1. SnGaNi in F-43m, No. 216, (331) facet, no spin: DFT-r2SCAN surface energy per unit area 1.1 J/m^2
2. NaBaZrSbO6 in R-3: DFT-r2SCAN net spin moment 0.0 μ_B/atom
3. Ti₂HfBaN₄ in P4/nmm, No. 129: DFT-PBEsol B0 142 GPa
4. Nd₂La₆O₁₀NF in P2/m, No. 10, no spin: DFT-r2SCAN ρ_calc 6.63 g cm⁻³